Calculated properties

Compound  Case  Theory  Remark  Bader charge of Ga (ground state) [e]  Bader charge of Ga (with the core hole, counting its charge) [e]  Range of the initial-state Ga 2p3/2 shifts over the like atoms (highest less lowest) [eV]
pristine GaAs(110)  surface Ga atom (bonded to 3 As, and to F of the adsorbate; 0.3 Å below the adsorbate-free surface's top heavy atom; one of 4 alike) beside reacted SF6 (split into F3S (with no bond to the surface) and 3 × F (on Ga)), coverage 0.74 per nm²  r²SCAN on r²SCAN+rVV10 geometries  other products may be lower  0.98  0.95  0.28